Simulation summary

Compound; Symmetry; Functional; Mass density [g/cm3]; Decomposition energy ΔEd (compound minus competing phases) [meV per atom]; Cohesive energy [eV per atom]; DOS at the Fermi level [per eV per atom]
Hf20Ag3BeSn12; P-31m; r2SCAN; 11.86; 22; 5.37; 0.55
L12 AgCu3; -; r2SCAN; 9.58; 101; 3.54; 0.29
Ba2NbO6V; I4/mmm; r2SCAN; 6.46; 4; 6.34; 0.20
CuMnZn6; P4/mmm; r2SCAN; 7.85; 27; 2.06; 0.27